Calculated properties

## ordered WTe0.5Se1.5 in P-6m2, no. 187
r2SCAN+rVV10 results
G: 33 GPa
Young modulus: 80 GPa